{"compound": "ZrNiRh2 intermetallic", "space_group": "Pmmm, No. 47", "method": "DFT (r2SCAN)", "volume [Å³/atom]": 14}
{"compound": "Sn7C", "space_group": "Pm", "method": "DFT (PBEsol)", "density of states within about 0.2 eV of the Fermi level [states/eV per atom]": 0.224}